Within r²SCAN, PdPtFeCr [Pmm2] is found to have a computed band gap of 0.00 eV.